First-principles data

Ag3Au3Ge10P12 (space group R3m), (11-20) facet
functional: r2SCAN+rVV10
remark: perhaps lowered by a distortion
surface energy: 0.82 J/m2

TaNi2B2 (space group I4/mmm), (112) facet, spin-paired calculation
functional: GGA-PBEsol
surface energy: 2.84 J/m2

ScTiAu4 (space group P4/mmm), (110) surface
functional: r²SCAN
surface energy: 1.25 J/m2

cubic Laves phase LaMg2, (100) facet
functional: r²SCAN
surface energy: 0.91 J/m2